Calculated properties

1. β-SiC, interstitial oxygen (O_i), charge state q = 0: r²SCAN (remark: rough, as an atom is too loosely held to be harmonic) stretching force constant between O and C (the nearest C) 28.3 eV/Å², stretching force constant between O and Si (the nearest Si) 30.6 eV/Å², stretching force constant between O and Si (the 2nd nearest Si) -1.0 eV/Å², stretching force constant between O and C (the 2nd to 3rd nearest C) 5.2 eV/Å²